Simulation summary

According to PBEsol+U+V, MoFeBi<sub>2</sub>O<sub>7</sub> (Cc) (element: Fe) has an average linear-response Hubbard U of 6.42 eV, a mean linear-response V (metal–ligand) of 1.20 eV and a d character of the VBM (PBEsol+U+V) of 38 %.

At the r2SCAN level, dicalcium silicide (P4/nmm) shows a G of 20 GPa and a modulus of elasticity in tension of 50 GPa.

At the r2SCAN+rVV10 level, V<sub>2</sub>SiSe<sub>5</sub> (P-1) shows a volume of 23.0 Å^3/atom.

At the G₀W₀@r2SCAN level, bixbyite-type thulium(III) sulfide (start: r²SCAN) (remark: 4f levels left out) shows a lowest direct E<sub>g</sub>^QP (G0W0 from r2SCAN) of 3.87 eV and an E<sub>g</sub>,dir − E<sub>g</sub> (G0W0 on r2SCAN) of 0.00 eV.

According to HSE06+D3, molybdenum tetrafluoride (P6<sub>3</sub>/m) has a Heyd–Scuseria–Ernzerhof (HSE06) bulk modulus B of 24 GPa, a G<sub>HSE06</sub> of 17 GPa and a HSE06 Young's modulus of 41 GPa.

According to r2SCAN, ZnCrP<sub>2</sub> (P6<sub>3</sub>/mmc) has a volume of 15.1 Å^3/atom.

At the r2SCAN+rVV10 level, VRhS<sub>3</sub> (P2<sub>1</sub>/m) shows a maximum local moment m<sub>max</sub> of 1.40 Bohr magnetons and an energy of the lowest non-ferromagnetic order relative to the ferromagnetic state of -36 meV per magnetic atom.

According to r2SCAN+rVV10, Pd5Te3 (C2) has a magnetization M of 0.00 μB per atom.

At the HSE06 level, iron tetrafluoride (I4<sub>1</sub>md) shows a ΔH<sub>f</sub> of -2.06 eV atom⁻¹.

Experiment gives Al (Fm-3m) a band gap of 0 eV (a metal, no gap). According to r2SCAN+rVV10, body-centered cubic aluminum has a calculated energy gap of 0.00 eV.

At the G₀W₀@HSE06 with spin-orbit coupling level, GaHg<sub>2</sub>AgTe<sub>4</sub> (I-42m) shows an E<sub>inv</sub> (G0W0, negative for inverted bands) of 0.49 eV and a classification margin from one-shot GW of 0.49 eV.

At the r2SCAN level, MgBO<sub>2</sub>F (I-42m) shows a ΔH<sub>f</sub> of -2.92 eV atom⁻¹.

At the r2SCAN level, Mo<sub>2</sub>InO<sub>2</sub> (R-3m) shows a ΔH<sub>f</sub> of -1.21 eV atom⁻¹.

According to r2SCAN, RhCo<sub>2</sub>Si (Cmcm) has a ΔH<sub>f</sub> of -0.29 eV atom⁻¹.

Experimentally, CuFeO2 (delafossite, R-3m) has a density of 5.41 g/cm³ (natural mineral). According to HSE06, cuprous ferrite (Pnma) has a calculated min. direct gap of 3.01 eV, a mass per unit volume of 4.69 g/cm^3 and an energy above the convex hull of competing phases of 52 meV per atom.

According to r2SCAN, AlCaGe<sub>3</sub> (R3m) has a ΔH<sub>f</sub> of -0.28 eV atom⁻¹.

At the HSE06 level, TlMg2OsO6 (R-3) shows a ΔH<sub>f</sub> of -1.55 eV atom⁻¹.

At the r2SCAN level, Al<sub>2</sub>NbTi<sub>2</sub> (Imm2) shows a volume of 16.6 Å^3/atom.

At the r2SCAN level, Ta<sub>4</sub>Ge (P4/nbm) shows a mass per unit volume of 15.19 g/cm^3, an energy above the convex hull of competing phases of 109 meV per atom, an atomization energy per atom of 7.30 eV atom⁻¹ and a DOS at E<sub>F</sub> of 0.65 per eV per atom.

At the r2SCAN level, gallium vanadate (I-4) shows a volume of 19.4 Å^3/atom.

According to HSE06, Ir<sub>2</sub>ZrBa<sub>4</sub>O<sub>12</sub> (R-3m) has a calculated min. direct gap of 2.04 eV.

At the HSE06 level, Cs7KTl4Mn4Br12Cl12 (C2) shows a calculated min. direct gap of 1.12 eV.

According to r2SCAN+rVV10, WOI<sub>2</sub> (Cmce) has a magnetization M of 0.00 μB per atom.

According to r2SCAN+rVV10, ZnNiAsBr (P3m1) has a ΔH<sub>f</sub> of -0.51 eV atom⁻¹.